First-principles data

KO3V [Cm]; r²SCAN; magnetization M: 0.0 Bohr magnetons per atom
O8P2ZnZr [I-4m2]; r2SCAN+U, scaled to measurement; Eem(Mn²⁺) from r²SCAN+U: 2.41 eV
F6Te [R-3], (11-23)-oriented surface; r2SCAN+rVV10; surface energy per unit area: 0.1 J/m²
Li7BiTe2 [Immm]; HSE; theoretical smallest valence-to-conduction band separation at the same k-point: 1.66 eV; theoretical band gap including spin-orbit coupling: 1.40 eV